r2SCAN+rVV10 gives LuMoO4 [P-1] (treated as non-magnetic) a volume of 12 A^3/atom.

r²SCAN gives TiNiSi-type NbOsSi a volume of 15 A^3/atom.

r²SCAN gives BaNb2V2O11 [R-3m] (remark: with most of the surface rearranged) an elongation of the Wulff polyhedron of 1 and a Wulff shape flatness of 1.57.

r²SCAN predicts that the (112) surface of MgCdTe2 [P-4m2] (remark: on (112), C next to Cd, H to Te) has a final-state energy for CH4 dissociation onto adjacent sites (r2SCAN) of 1.89 eV.